Computed values

compound  space group  system  theory  result
SnSrSb₂  No. 19  -  r2SCAN+rVV10  bulk modulus 31 GPa
Al₂MnV₆Hf₃  No. 156  -  DFT-r2SCAN  V/N 16.4 Å3/atom
Tc₃MnCa₂O₉  No. 62  -  DFT-HSE06  formation energy -2.09 eV per atom
CoCuBi₂O₆  No. 11  -  r2SCAN+U+rVV10  V/N 13.2 Å3/atom
NbHfLaO₅  No. 29  -  PET-MAD, harmonic, on a structure that the potential relaxed and DFT didn't  lowest zone-center optical phonon frequency (MLIP, imaginary shown as negative) 15 cm⁻¹; maximum phonon frequency at Γ from a machine-learned interatomic potential (no NAC) 749 cm⁻¹; MLIP-predicted frequency of the softest cell-doubling mode (negative for an unstable mode) 7 cm⁻¹; most negative phonon frequency (MLIP, 0 if no imaginary modes) 0 cm⁻¹; phonon ω_max (MLIP) 753 cm⁻¹; average phonon frequency from a machine-learning interatomic potential 330 cm⁻¹
AlZnMn₂  No. 139  -  DFT-r2SCAN  bulk modulus 99 GPa
Cu₂FeMg  No. 2  -  DFT-r2SCAN  V/N 13.6 Å3/atom
HfZn₂O₄  No. 31  -  DFT-r2SCAN  formation energy -2.53 eV per atom
Ir₃TaCu₂S₈  No. 121  -  DFT-HSE06  theoretical minimum direct energy gap 1.96 eV; theoretical band gap including spin-orbit coupling 1.85 eV; mass density 7.81 g/cm3; decomposition energy ΔE_d (compound minus competing phases) -31 meV per atom
InFeCa  No. 62  -  DFT-r2SCAN  max. atomic moment 2.97 μ_B; volume magnetization μ_0M 0.00 T; magnitude of the spin polarisation P at the Fermi energy 0.00 %; E(lowest non-FM order) − E(FM) -30 meV per magnetic atom
FeMn  No. 129  (110) facet  DFT-r2SCAN  surface energy γ 2.02 J m-2
Fe₂GeO₅  No. 58  transition: Néel  HSE06 fit to orders  Curie-Weiss temperature from HSE06 energy mapping -1013 K
WOs3  P63/mmc  (20-21) surface  DFT-r2SCAN  work function φ 5.11 eV
B₂CO  No. 31  -  derived from r2SCAN and from AFQMC on cohesion (with the RPA's size correction)  E_coh/V (AFQMC) 0.919 eV/Å³
Cr2Mo2Te5  P-1  -  r2SCAN+rVV10  V/N 24.4 Å3/atom
ReFeAcSrO₆  No. 123  -  r2SCAN+U  max. atomic moment 3.82 μ_B; E(lowest non-FM order) − E(FM) -291 meV per magnetic atom